| compound | space group | case | method | calculated VBM–CBM gap [eV] |
|---|---|---|---|---|
| LaIrGeN | - | thin film exposing the (100) face, ~10 Å thick, indexed on the ordered crystal's axes, outermost Ir replaced by Ru | PBEsol | 0.00 |
| Cd4HgO5 | I4/m, #87 | - | HSE06 | 0.00 |
| NbPdSi | P-62m | - | LDA | 0.00 |
| Ti2CoNi | Amm2 | - | HSEsol | 0.00 |
| (110) ScZrZn2 surface | Fm-3m, #225 | t_film = 9.3 Å | r2SCAN+SOC | 0.00 |
| SrCuNiF6 | C2 | (100) surface, 10.8 Å film | PBEsol | 0.19 |
| SrAl2Ge2 | Fmmm, #69 | - | WC | 0.00 |
| NbSe2H | R3m, #160 | - | evGW0@PBEsol | 2.11 |